ωB97M-V/SMD//B3LYP-D4 predicts that Ti-N bond rupture in Ti(NH2)3-NHTi(NH2)3 (model cluster of a nitrogen-rich titanium nitride) by HCl in aqueous solution (3 further explicit waters, etchant at 1 mol/L, its parts already together, direct path with no adduct) (remark: this method missed its lab check; the change with temperature is unreliable; the metal has fewer neighbors than in many solids, so may react far more easily than its film; the metal may hold too few waters; ωB97M-V's barriers on metals are below measured ones; forms with a further bridge, which can be much lower, were left out) has a ΔG‡(80 °C, largest rise from reactants or any earlier minimum) of 72.0 kJ mol⁻¹ and a log10 of the per-bond transition state theory rate in s⁻¹ at 80 °C with 1 M preformed etchant complex of 2.2.